AlGa4P3Sb2 (Imm2, No. 44); r2SCAN; directional harmonic mean hole mass ⟨1/mh*⟩⁻¹ 0.187 m0
RbKH2I4 (I4); HSE06; calculated density 3.479 g/cm³; average distance from each atom to its closest neighbor 2.378 Å; cell parameter a 8.150 Å; length of lattice vector c 27.34 Å